With GGA-PBEsol, we obtain for the V(Cu)× defect in Ti₂CuAl (space group P4/mmm, no. 123) (32-atom host supercell) a density of states within about 0.4 eV of the Fermi level of 1.105 states/eV per atom, a net spin moment of the cell of 0.001 μB and a largest spin moment on one atom of 0.000 μB.

Calculations on Hf substituting for Nb in NbMoCN (space group P3m1) (1 in 9) with GGA-PBEsol yield a density of states within about 0.4 eV of the Fermi level of 0.362 states/eV per atom.

With r²SCAN, we obtain for Pd substituting for In in InGaTe2 (space group R-3m) (1 in 7) a density of states within about 0.4 eV of the Fermi level of 0.347 states/eV per atom.

With PBE+D3(BJ), we obtain for Br substituting for S (site 3 of 3) in NbWS3Se (space group P3m1) (16.7% Br) a density of states within about 0.4 eV of the Fermi level of 0.524 states/eV per atom.

With GGA-PBEsol, we obtain for the Pb(Ag) defect (site 1 of 2) in Ag₃Sb (space group Pmmn, no. 59) (16.7% Pb substitution) a density of states within about 0.4 eV of the Fermi level of 0.313 states/eV per atom.

With GGA-PBEsol, we obtain for HfInC₂ (space group P2/m, no. 10) a density of states within about 0.4 eV of the Fermi level of 0.434 states/eV per atom.

Calculations on the Ta(Nb) defect in C15 NbCr₂ (25% Ta substitution) with GGA-PBE (remark: doubtful) yield a density of states within about 0.4 eV of the Fermi level of 0.991 states/eV per atom.

Calculations on a neutral P vacancy (site 2 of 2) in Ga5N2P2As (space group R3m) (40-atom cell) with r²SCAN yield a density of states within about 0.4 eV of the Fermi level of 0.108 states/eV per atom.